Computed values

formula, space group, functional, bulk modulus [GPa]
Sr2GaSiN, P21/m, PBEsol, 54